DFT results

| formula | symmetry | theory | compression modulus [GPa] |
|---|---|---|---|
| ZrOSe | P2₁3, cubic | DFT-r2SCAN | 133 |